{"formula": "NbAu2Ag", "sg": "P4/mmm", "case": "(110) surface, 6.1 Å film", "xc": "r2SCAN meta-GGA", "mean distance to the closest neighbouring atom [Å]": 2.799, "distance between the top and bottom atomic planes of the slab [Å]": 4.301, "minimum nearest-neighbour distance [Å]": 2.668}
{"formula": "AgOF(010) surface", "sg": "#12", "case": "d_slab = 7.2 Å", "xc": "r2SCAN meta-GGA", "mean distance to the closest neighbouring atom [Å]": 1.883, "distance between the top and bottom atomic planes of the slab [Å]": 4.888, "minimum nearest-neighbour distance [Å]": 1.265}
{"formula": "YCoGa", "sg": "P-62m", "case": "(10-10) surface, 17.9 Å film", "xc": "r2SCAN meta-GGA", "mean distance to the closest neighbouring atom [Å]": 2.608, "distance between the top and bottom atomic planes of the slab [Å]": 16.59, "minimum nearest-neighbour distance [Å]": 2.490}
{"formula": "Ga2HgPo4(101) surface", "sg": "#121", "case": "d_slab = 5.5 Å", "xc": "r2SCAN meta-GGA", "mean distance to the closest neighbouring atom [Å]": 2.673, "distance between the top and bottom atomic planes of the slab [Å]": 4.697, "minimum nearest-neighbour distance [Å]": 2.589}
{"formula": "Ga2Ni2Sr(010) surface", "sg": "#70", "case": "d_slab = 7.8 Å", "xc": "r2SCAN meta-GGA", "mean distance to the closest neighbouring atom [Å]": 2.490, "distance between the top and bottom atomic planes of the slab [Å]": 6.256, "minimum nearest-neighbour distance [Å]": 2.307}
{"formula": "Ti2BN", "sg": "Cmcm", "case": "(100) surface, 6.2 Å film", "xc": "r2SCAN meta-GGA", "mean distance to the closest neighbouring atom [Å]": 1.934, "distance between the top and bottom atomic planes of the slab [Å]": 4.948, "minimum nearest-neighbour distance [Å]": 1.725}
{"formula": "PdF4", "case": "film, in (100) orientation,, thickness of about 12 Å, with substitution of the outermost F by Br", "xc": "DFT (PBEsol)", "mean distance to the closest neighbouring atom [Å]": 1.928, "out-of-plane distance between the outermost atoms [Å]": 11.64, "nearest-neighbour separation between a substitutional atom and the host film [Å]": 2.316}
{"formula": "WSSe", "sg": "#58", "case": "two-dimensional (2D) nanosheet, 3 ML", "xc": "r²SCAN+D3(BJ)", "mean distance to the closest neighbouring atom [Å]": 2.444, "out-of-plane distance between the outermost atoms [Å]": 16.29, "average interlayer spacing [Å]": 6.428}